DFT results

With HSE12s, we obtain for V2Rh3Ir3 (space group P-6m2, hexagonal) a computed band gap Eg of 0.00 eV.
Calculations on AgP2 (space group P21/c) (+1% biaxial strain in the (100) plane) with evGW0@r²SCAN yield a computed band gap Eg of 1.18 eV.
With DFT-LDA, we obtain for HfCu4Pt (space group F-43m, cubic) a computed band gap Eg of 0.00 eV.
With hybrid DFT (HSE06), we obtain for MgLa2SiO6 (space group R-3) a computed band gap Eg of 5.42 eV.